PdTiGe (space group No. 216), under biaxial strain of -0.75% in the (110) plane
functional: PBEsol on HSE06 bands+SOC
300 K electron mobility averaged over x, y and z: 107.1 cm² V⁻¹ s⁻¹
average electron mobility in the strained plane at 300 K: 103.2 cm² V⁻¹ s⁻¹
out-of-plane electron mobility at 300 K under in-plane strain: 114.9 cm² V⁻¹ s⁻¹
μp at 300 K (isotropic average): 87.59 cm² V⁻¹ s⁻¹
in-plane averaged hole mobility μh (strained plane, T = 300 K): 108.9 cm² V⁻¹ s⁻¹
hole mobility μh normal to the plane of strain at 300 K: 44.97 cm² V⁻¹ s⁻¹

ZnMg3O4 (space group No. 166)
functional: PBEsol on HSE06 bands+SOC
300 K electron mobility averaged over x, y and z: 188.9 cm² V⁻¹ s⁻¹
ab-plane electron mobility μe at T = 300 K: 185.6 cm² V⁻¹ s⁻¹
μn (∥ c, T = 300 K): 195.5 cm² V⁻¹ s⁻¹
electron mobility along the stress direction at 300 K: 195.5 cm² V⁻¹ s⁻¹
mean transverse electron mobility (⊥ to the loading axis, 300 K): 185.6 cm² V⁻¹ s⁻¹